With r2SCAN meta-GGA, we obtain for an O vacancy with added F near the interface of amorphous Al2O3 on β-Ga2O3(-201) (3.3 Å into the β-Ga2O3 from interface 1) (remark: one site in one model; not checked against measurements) a binding energy (positive if bound) relative to interstitial F 4.5 Å into the β-Ga2O3 (Fermi level at the VBM of β-Ga2O3) of 4.71 eV, a binding energy (positive if bound) relative to interstitial F 4.5 Å into the β-Ga2O3 (Fermi level at mid-gap of β-Ga2O3) of 4.71 eV and a binding energy (positive if bound) relative to interstitial F 4.5 Å into the β-Ga2O3 (Fermi level at the CBM of β-Ga2O3) of 2.92 eV.